Simulation summary

According to scalar-relativistic ωB97M-V, an isolated pair of neutral Si and Ba atoms (lowest electronic state found, relative to the separate atoms) (remark: not checked against measurements) has an interaction energy (2 Å apart) of 1.856 eV, an interaction energy (2.2 Å apart) of 0.070 eV and an interaction energy (2.4 Å apart) of -0.610 eV. At the ωB97M-V//ωB97X-D3(BJ) level, the precursor complex in the gas-phase ligand metathesis of ZrF4 with SiH3N(CH3)2 yielding Zr(N(CH3)2)F3 and SiH3F (singlet spin state) (remark: not checked against measurements) shows an enthalpy at 298 K relative to the separated reactants of -87.5 kJ/mol. According to PBEsol (partly with r2SCAN force constants) + Boltzmann transport (3- and 4-phonon and isotope scattering), monoclinic HfO2 (space group P21/c) (300 K, relaxation-time approximation) (remark: the host's anharmonic force constants fit less well than usual) has a phonon frequency (below which 10% of the heat is carried) of 0.72 THz, a phonon frequency (below which 50% of the heat is carried) of 2.3 THz and a phonon frequency (below which 90% of the heat is carried) of 6.6 THz. At the r2SCAN meta-GGA level, an O atom (bonded to 1 In and 2 Ga; 3.59 Å from the defect) at interstitial H (charge -1; as H on metal; nearest metals Zn at 1.7 Å, Ga at 1.7 Å, Zn at 2.9 Å, Zn at 3.0 Å and In at 3.3 Å) in In-Ga-Zn oxide (amorphous, 1:1:2 metal atomic ratio) (remark: such values missed their lab check; a learned potential made the glass; usually not the lowest form at this charge; includes a lasting rearrangement of the glass; the sign means little, as η is near 1) shows a quadrupole coupling C_Q of ¹⁷O of 3.89 MHz and a field-gradient asymmetry η of 0.95. At the LAK on r2SCAN geometries level, a Zn atom (neighbours O at 1.89, 1.99 and 2.00 Å; H at 1.63 Å; nearest metal Zn at 2.77 Å; 1.63 Å from the defect) at interstitial H (charge -1; as H on metal; nearest metals Zn at 1.6 Å, Zn at 1.7 Å, Zn at 2.5 Å, Zn at 2.9 Å and Zn at 3.1 Å) in a-InGaZnO4 at a low density of 5.53 g/cm³ (remark: such values missed their lab check; a learned potential made the glass; usually not the lowest form at this charge; includes a lasting rearrangement of the glass) shows a quadrupole coupling C_Q of ⁶⁷Zn of -14.6 MHz and a field-gradient asymmetry η of 0.64. At the r2SCAN+rVV10 on rev-vdW-DF2 geometries level, an ordered monolayer of the carboxylic acid C7H6O2 (R-COOH → RCOO* + ½ H2, R = phenyl) on bare W(110) (4.72 molecules per nm², 2 per cell) (remark: not checked against measurements) shows a reaction energy per molecule (from the uncoated surface and the gas, negative if favourable) of -2.69 eV and a work function of the uncoated surface of 5.02 eV. According to r2SCAN meta-GGA, an In atom (bonded to 5 O; 3.76 Å from the defect) at an O vacancy holding one H (charge +1; as H on metal; the missing O was bonded to 3 In; nearest metals In at 2.0 Å, In at 2.5 Å, Zn at 2.8 Å, In at 2.9 Å and In at 3.3 Å) in In-Ga-Zn oxide (amorphous, 4:2:3 metal atomic ratio) (remark: not checked against measurements; a learned potential made the glass; without the cell's charged background, about 0.2 eV higher per unit of positive charge; with the core hole its sign may differ) has an initial-state In 1s binding-energy shift (relative to its element's mean in the defect-free film) of 0.24 eV and an initial-state In 1s binding-energy shift (relative to the same atom without the defect) of 0.11 eV. According to RPBE//rev-vdW-DF2, adsorbed cyclo[C(CH2CH3)(SiI2)CHCHCHCH] on the Si-terminated CoSi2(111) surface (remark: the same calculation in rev-vdW-DF2 missed its lab check; some starts fell apart, so it may be short-lived) has a formation energy (against CH4(g), SiH4(g), HI(g) and H2(g)) of 7.36 eV. At the r2SCAN+rVV10//rev-vdW-DF2 level, CCHC(C)CHCCHC(ads) → CCHC(C)CHC(ads) + CHC(ads) on Ru(10-11) (remark: not checked against measurements) shows a reaction energy (each species adsorbed separately) of -0.25 eV. According to a collision-limit estimate on CCSD(T)//PBE0-D3(BJ), the gas-phase reaction ZnH(OEt) → ZnH + OEt (remark: not checked against measurements) has a log10 of an upper bound on the high-pressure rate constant in s⁻¹ (200 °C) of -24.7, a log10 of an upper bound on the high-pressure rate constant in s⁻¹ (300 °C) of -17.2 and a log10 of an upper bound on the high-pressure rate constant in s⁻¹ (400 °C) of -12.0. At the DD-RSH-CAM level, interstitial Pt in Si2ON2 (space group Cmc21) (remark: a lower state may be missing; this method missed its lab check on levels) shows a zero phonon line (electron capture at charge +1) of 4.26 eV, a relaxation energy (electron capture at charge +1) of 1.29 eV, a mean phonon energy (electron capture at charge +1) of 68 meV, a classical barrier to nonradiative capture (electron capture at charge +1) of 1.70 eV, an emission peak if radiative (electron capture at charge +1) of 2.96 eV and an emission width at 300 K (electron capture at charge +1) of 0.75 eV. According to CCSD(T)//ωB97X-D3(BJ), the IrF2Cl⁺ + Cl + 2e⁻ channel in electron ionization of gaseous IrF2Cl2 (remark: not checked against measurements; a ground state's spin is unsure) has a thermochemical threshold energy at 0 K of 12.92 eV. At the r2SCAN+rVV10 level, tetragonal (P42/nmc) Hf0.5Zr0.5O2 with Al on 6.25% of the cation sites and Ta on 6.25% of the cation sites (clamped to the polar phase's (001) plane at -2% biaxial strain, in its own lowest orientation, one quasi-random Hf14Zr14Al2Ta2O64 cell) (remark: the tetragonal cell is distorted, and is tetragonal only on average) shows a volume per cation site of 33.13 Å³ and a mean in-plane stress (positive if tensile) of -3.7 GPa. At the HSE06-D3(BJ)//r2SCAN+rVV10 level, bis(acetylacetonato)dioxomolybdenum adsorbed on amorphous Ta2O5 film surface with an areal OH density of 4.7/nm² (1.27 nm² periodic slab model) (remark: not checked against measurements; one patch of a glass that a learned potential made; the slab has a lower form) shows a molecular adsorption energy (negative if bound) of -2.10 eV. At the ωB97M-V//ωB97X-D3(BJ) level, the gas-phase dissociative electron attachment e⁻ + TeMe → Te + CH3⁻ (remark: not checked against measurements) shows a thermochemical threshold energy at 0 K of 2.21 eV. At the DD-PBE0 level, missing oxygen atom in amorphous In-Zn oxide with an In-to-Zn atomic ratio of 5:1 (174-atom model no. 1) (remark: a learned potential made the glass; not checked against measurements) shows a transition level below conduction band (+2/0, between each charge's most stable site) of -0.14 eV. According to LAK, tetragonal SrHg2In2 (space group I4/mmm) (DFT-r2SCAN optimised crystal structure) has a mean Fermi velocity of 9.91 ×10⁵ m/s. At the r2SCAN meta-GGA level, Cu migration by the vacancy mechanism in TaSi2 (space group P6222) (on Ta's site, paired with a vacancy of Ta) (remark: not checked against measurements) shows a solute-vacancy binding energy (positive if they attract) of 0.13 eV. According to r2SCAN+rVV10, a (100) slab in vacuum with 4 cation layers cleaved from bulk rock-salt AlN (space group Fm-3m) (no adsorbates) (remark: not checked against measurements) has an effective coordination number in cation layer 1 (counted from the surface, mean of both faces) of 5.0 and an effective coordination number in cation layer 2 (counted from the surface, mean of both faces) of 6.0. According to r2SCAN + Kubo-Greenwood on PBEsol geometries, a random distribution of molybdenum vacancies in cubic Mo3Al (space group Pm-3n) (mean over directions with stationary atoms, defect-to-lattice-site ratio 3.1:100, or 4% of the molybdenum positions) (remark: not checked against measurements) has a residual resistivity of 136 μΩ cm and a residual resistivity per defect concentration of 44 μΩ cm per % of sites. At the DFT (PBEsol) level, an isolated [110] wire in vacuum, 0.64 nm in diameter, of cubic Pt (space group Fm-3m) (longitudinal transport at 300 K, 6 atoms per period) (remark: not checked against measurements) shows a ballistic conductance of 7.07 G₀, a ballistic conductance per cross-sectional area of 1.68 ×10¹⁵ S/m², a ratio to the bulk's ballistic conductance per area of 0.788, a ratio to the bulk's conductivity (at the same constant relaxation time) of 0.651 and a share of the ballistic conductance in the majority spin channel of 50 %. According to PBEsol ΔSCF on r2SCAN geometries, a hafnium–oxygen divacancy (V(Hf)–V(O)) in monoclinic HfZrO4 (space group Pc) (polar orthorhombic phase, Hf and Zr in alternate (001) planes, charge -2, on the O site with 2 Hf at 2.04 to 2.13 Å and 1 Zr at 2.17 Å, atom: O with 2 Zr at 2.04 to 2.15 Å and 1 Hf at 2.06 Å, 2.4 Å from the defect) (remark: such values missed their lab check) has a core-level O 1s binding-energy shift (relative to the same site in the perfect crystal) of -1.03 eV and a core-level O 1s binding-energy shift (relative to the mean over O's sites in the perfect crystal) of -0.80 eV. At the ωB97X-D3(BJ) level, gaseous TiH2⁺ (quartet, rearranged, cation of: titanium dihydride) shows a Hirshfeld charge on the Ti atom of 0.85 e, a Hirshfeld charge on each H atom of 0.07 e, a Hirshfeld spin population on the Ti atom of 2.90 and a Hirshfeld spin population on each H atom of 0.05. According to PBEsol on HSE06 geometries, the F–vacancy complex (F(O)–V(O)) in sapphire (Al2O3) (charge 0, spin 1/2, about C1 symmetry, nucleus: F with 3 Al at 1.77 to 2.07 Å, part of the defect, 2.53 Å from the atom with the most spin) has a net spin on the atom (in its Voronoi cell) of 0.087 electrons.